Computed values

When ordered Si₀.₅Ge₀.₅ in C2/m, monoclinic (pressurized to 2 GPa) is calculated with hybrid DFT (HSE06), the calculated min. direct gap is 1.386 eV. When CoSb2-type IrN₂ (+2.4% uniaxial deformation along [010]) is calculated with hybrid DFT (HSE06), the calculated min. direct gap is 1.889 eV, the strain energy is 13.51 meV atom⁻¹ and the tension-positive uniaxial stress is 19.56 GPa.